Q: What does r²SCAN give for Ta$_3$NbMn$_2$ (No. 123)?
A: The G is 89.5 GPa, the tensile modulus is 237 GPa, the ν is 0.32, the theoretical density is 13.3 g/cm³, the bulk modulus under hydrostatic loading is 224 GPa and the universal anisotropy is 0.10.

Q: What does r2SCAN+rVV10 give for Zr2Se3S3 (Pm)?
A: The G is 21.2 GPa, the tensile modulus is 53.4 GPa, the ν is 0.26, the theoretical density is 4.67 g/cm³, the bulk modulus under hydrostatic loading is 33.1 GPa and the universal anisotropy is 3.1.

Task: estimate the r²SCAN result for V$_2$ZnC MAX phase.
Answer: G 110 GPa, tensile modulus 273 GPa, ν 0.24, theoretical density 6.31 g/cm³, bulk modulus under hydrostatic loading 175 GPa and universal anisotropy 0.02

Q: What does r²SCAN give for Ba$_3$InZr$_2$O$_9$ (No. 164)?
A: The G is 75.6 GPa, the tensile modulus is 192 GPa, the ν is 0.27, the theoretical density is 6.27 g/cm³, the bulk modulus under hydrostatic loading is 140 GPa and the universal anisotropy is 0.09.

Task: estimate the r²SCAN result for La$_3$RhO$_6$ (No. 148).
Answer: G 45.2 GPa, tensile modulus 121 GPa, ν 0.34, theoretical density 6.60 g/cm³, bulk modulus under hydrostatic loading 120 GPa and universal anisotropy 0.41

Q: What does r²SCAN give for YPt$_2$Al$_2$ (No. 139)?
A: The G is 28.6 GPa, the tensile modulus is 80.2 GPa, the ν is 0.40, the theoretical density is 9.60 g/cm³, the bulk modulus under hydrostatic loading is 135 GPa and the universal anisotropy is 2.0.

Q: What does r²SCAN give for Ti$_4$GeSb$_2$ (No. 140)?
A: The G is 56.2 GPa, the tensile modulus is 140 GPa, the ν is 0.24, the theoretical density is 6.33 g/cm³, the bulk modulus under hydrostatic loading is 90.4 GPa and the universal anisotropy is 0.13.

Q: What does r²SCAN give for Y$_2$MgCo$_2$ (No. 15)?
A: The G is 29.7 GPa, the tensile modulus is 76.0 GPa, the ν is 0.28, the theoretical density is 5.15 g/cm³, the bulk modulus under hydrostatic loading is 55.6 GPa and the universal anisotropy is 0.49.